DFT results

[LDA] Bi2AsS (R-3m), (11-20) surface, film thickness 4.0 Å: density of states within about 0.2 eV of the Fermi energy = 0.368 states/eV per atom
[r2SCAN] InGa6As7 (R3), Bi_{As} center (site 2 of 3), on 1 of 14 sublattice sites: lattice parameter a = 10.82 Å, unit-cell parameter c = 10.01 Å, average bond length at the dopant site (4 nearest neighbors) = 2.693 Å, relative change in volume per atom = 2.655 %
[PBEsol] Ge3SeTe2 (P3m1), S_{Se} center, on 1 of 4 sublattice sites: calculated width of the largest electronic gap close to EF = 0.384 eV, calculated energy separation between the highest filled and lowest empty states = 0.384 eV
[r2SCAN] ZrNiCuSi2 (I-4m2): lattice parameter a = 3.739 Å, unit-cell parameter c = 9.914 Å, theoretical density = 6.461 g/cm^3, nearest-neighbor distance averaged over all atoms = 2.409 Å, separation of the closest pair of atoms = 2.290 Å
[HSE12s] Ag3Zn3In (P63/m), (0001) surface, film thickness 4.6 Å: work function = 4.2 eV
[HLE16] Ba7Sb4O (C2/m), (001) surface, film thickness 9.7 Å: valence band maximum below the vacuum level = 3.2 eV
[HSE06] RuCuZn2 (Fm-3m), (110) surface, film thickness 6.2 Å (remark: doubtful: the average over energy may be far from the value at the Fermi level itself, and can even change the other way): density of states within about 0.2 eV of the Fermi energy = 0.372 states/eV per atom
[optB86b-vdW] MnAu2Al (P4/mmm) (remark: not the ground state): density of states within about 0.4 eV of the Fermi energy = 0.542 states/eV per atom, spin polarization near the Fermi level = -38.77 %, maximum atom-resolved spin moment = 3.752 μB